Within HSE06+D3(BJ), C24H15AsF6O8S8 (P-1, #2) is found to have a calculated bandgap of 0.27 eV. MoMn5Si2 (P-4m2, #115) was studied in PET-OMat-S (machine-learned potential), where its lowest optical phonon frequency at Γ (imaginary shown as negative) equals 157.6 1/cm. H8P2ClF (F-43m, #216) was studied in PET-MAD-S 1.6+D3(BJ) (machine-learned potential), where its formation energy equals -0.33 eV per atom. Within r2SCAN, CuCoRuTi3 (I4/mmm, #139) (I4/mmm atomic arrangement with 100% mixed pairs) (remark: doubtful: it includes the strain energy of another functional's geometry) is found to have a ΔE relative to the P4mm configuration of -25.02 meV atom⁻¹. MoCrSi2C4 (P3m1, #156) was studied in MS-PBEl, where its net spin moment equals 0.16 μB/atom. rorisite (CaFCl) (P4/nmm) (-1.2% biaxial strain in the (001) plane) was studied in r2SCAN, where its calculated bandgap equals 6.24 eV. Within HSE06, Cd2PbRb2Se4 (C2/m, #12) (under 4 GPa) is found to have a calculated lowest direct bandgap of 2.550 eV and a median of the optical transition energies of 5.403 eV. Within PET-OMat-S (machine-learned potential), La3GdIn4 (P4/mmm) is found to have a single-crystal elastic constant C44 of 35.91 GPa and a ν (Hill average) of 0.358. Within LDA, ZrNbI6 (P-31m) (remark: doubtful: a missing or small moment may come from starting with too little spin, or none) is found to have a density of electronic states g(E) within roughly 0.2 eV on either side of the Fermi level of 0.955 states/eV per atom. Cd3MgSeTe3 (R3m, #160) was studied in PBEsol, where its hole effective mass mh* harmonically averaged over directions equals 0.196 mₑ, its polycrystalline shear modulus in the Voigt-Reuss-Hill approximation equals 14.22 GPa, its Hill Young's modulus EH equals 38.34 GPa, its single-crystal elastic constant C11 equals 65.88 GPa and its single-crystal elastic constant C12 equals 32.82 GPa. Within RPA@r2SCAN, Mo2SSe3 (P3m1, #156) is found to have a formation energy of -0.82 eV per atom. Al2Ag3Sr (P6/mmm, #191) was studied in AM05, where its mean atomic volume equals 20.2 Å³ per atom. Ir2MoMg (P4/mmm, #123) was studied in HSE06, where its lowest optical phonon frequency at Γ (imaginary shown as negative) equals 109.4 1/cm. Within PBEsol, GaBiTe2 (P-1) is found to have a formation energy of -0.10 eV per atom. CaSrNI (R-3m, #166) was studied in LDA, where its calculated lowest direct bandgap equals 1.999 eV. Within LAK, tetragonal CrB (under 10 GPa) is found to have a calculated bandgap of 0.00 eV. Measurements on CrB (orthorhombic, Bf type, Cmcm) at ambient pressure find a band gap of 0 eV (metallic, no gap). Within HSE06+D3, C2HgN2 (I-42d, #122) (+4.5% shear, axes [110] and [001]) is found to have a calculated bandgap of 6.26 eV. Within PBEsol, Sc4YN5 (R-3m, #166) (-2% uniaxial deformation along [1-100]) is found to have a strain energy Es of 5.579 meV atom⁻¹ and an axial stress under uniaxial loading (tensile positive) of -7.459 GPa. Y2Zn3O6 (R3m, #160) was studied in PBEsol, where its mean atomic volume equals 13.6 Å³ per atom. Within HSE06+D3, C2H6Hg (P21/c, #14) is found to have an electron effective mass of 0.94 mₑ. AlGaSTeSe (P1, #1) (P1 atomic arrangement with 36% mixed pairs) was studied in PBEsol, where its ΔE relative to the P1 ordered structure (71% unlike pairs) equals -0.102 meV atom⁻¹. CsKNa2Zn4P4 (I4mm) was studied in PET-OMAD-S (machine-learned potential), where its single-crystal elastic constant C44 equals 7.94 GPa, its ν (Hill average) equals 0.257, its polycrystalline longitudinal sound velocity equals 3.498 km s⁻¹, its transverse sound velocity vt of the polycrystalline aggregate equals 2.000 km s⁻¹ and its ΘD (elastic) equals 234.4 K. Mn4PAs3 (Pm, #6) was studied in PBEsol, where its calculated bandgap equals 0.00 eV. Within HISS, schneiderhöhnite (Fe4As5O13) (remark: not the ground state) is found to have a maximum site-projected spin moment of 4.237 μB.